* In₅Ga₃Se₈ (indium gallium selenide) (space group #6), S_{Se} defect (site 8 of 8), 1 in every 16 substituted: HSE06+D3(BJ) (remark: doubtful: it includes the strain energy of another functional's geometry) ΔE_sub -0.28 eV
* In-Au-Ni-Sn compound InAuNiSn (space group #12), (010) surface plane, film 4.1 angstroms in thickness: vdW-DF-cx (remark: doubtful: it includes the strain energy of another functional's geometry) specific surface energy 1.17 J m⁻²
* FeBi₂F₈ (iron bismuth fluoride) (space group #12): HISS (remark: doubtful) reciprocal of the direction-averaged inverse hole effective mass 5.026 m_0
* Ti-Ir-Cu compound Ti₄IrCu (space group #123), (110) surface plane, film 4.2 angstroms in thickness: DFT-PBEsol WF 4.11 eV
* Pd4Pt4In (space group I4/mmm): DFT-PBEsol vt (polycrystal) 2.057 km s⁻¹, elastic Debye temperature θD 278.7 K
* In4Te3S (space group Fmm2): HISS (remark: doubtful: the cell and its end members may not have kept one structure) ΔH_mix relative to InTe (I4/mcm) and InS (I4/mcm) 17.86 meV per atom
* La₄Ru₄SnGeSi₂ (space group #107): DFT-r2SCAN N(E) within ~0.4 eV of EF 0.678 states/eV per atom, arithmetic mean of the Voigt and Reuss shear moduli 36.62 GPa, Young's modulus (Voigt–Reuss–Hill average) 93.73 GPa, ΔH_mix relative to La₂Ru₂GeSi (P4mm) and La₂Ru₂SnSi (P4mm) 8.460 meV per atom, isotropic Poisson ratio (VRH) 0.280, longitudinal wave velocity of the polycrystalline aggregate 4.031 km s⁻¹
* La₆TaO₁₂ (lanthanum tantalum oxide) (space group #148), Cuᵢ⁰ defect, calculated in a cell of 38 atoms: DFT-r2SCAN N(E) within ~0.4 eV of EF 0.004 states/eV per atom, net spin magnetisation per cell 1 μ_B, largest atomic spin magnetic moment 0.545 μ_B